Computed values

thermal ALD of Ir on Ir(211) from Ir(CH2CHCHCH2)Cp, then O3, doses: 10 Pa for 2 s then 100 Pa for 10 s, with 5 s purges by a mean-field microkinetic model on r2SCAN+rVV10//rev-vdW-DF2 (worse than guessing on published processes) (remark: this model missed its lab check; every site acts as a step edge in the model; the precursor already loosens a ligand as it lands; the model has no sink for the precursor's carbon, so any that stays limits growth; crowding rests on a rough rule; saturation is unsure, as dense layers rebuild the surface; self-limited growth) → net growth per cycle of iridium at a deposition temperature of 400 °C 3.3 atoms/nm²